Computed values

rev-vdW-DF2 gives Rh(cod)Cp adsorbed on Rh(211) precovered with 7.9 NH per nm² (1.78 nm² cell, cod: 1,5-cyclooctadiene) a net Bader charge of the adsorbate of -0.06 e, a ΔΦ (after minus before adsorption) of -0.08 eV and a top harmonic vibrational frequency of the adsorbed species of 3150 cm-1.